Compound; Symmetry; Case; Theory; Result
Pt₇Cu intermetallic; Fm3̄m, cubic; Fe replacing Pt (next to 12 Pt), 1-in-28 replacement; PBEsol; "density of states within about 0.4 eV of the Fermi level 1.085 states/eV per atom; spin polarisation near the Fermi level 0.99 %; largest spin moment on one atom 3.057 μB"
cobalt platinum selenide (CoPt₃Se₆); R3̄, rhombohedral; -; OFR2; density of states within about 0.4 eV of the Fermi level 0.460 states/eV per atom